According to WC, orthorhombic Co4Al3Ge (Pmmm) (-2% [001] uniaxial strain) has an electronic density of states near the Fermi level (within about 0.2 eV) of 0.569 states/eV per atom, a maximum atom-resolved spin moment of 0.000 μ_B, a strain energy of 0.790 meV/atom and a tension-positive uniaxial stress of -0.103 GPa. At the rMS-RPBEl level, bcc Ta shows an electronic density of states near the Fermi level (within about 0.2 eV) of 1.325 states/eV per atom, an average band velocity magnitude at E_F of 6.098 10⁵ m/s and a total energy with respect to the Cccm structure of -111.5 meV/atom. At the WC level, hexagonal Nb4PbGaC2 (P-6m2) shows an electronic density of states near the Fermi level (within about 0.2 eV) of 0.470 states/eV per atom. At the DFT-PBEsol level, hexagonal WAu5 (P-62m) shows an electronic density of states near the Fermi level (within about 0.2 eV) of 0.588 states/eV per atom.